DFT results

vdW-DF3-opt1 run on Sn2GeBr6 (space group P-31m) finished: m_e* = 0.36 m_e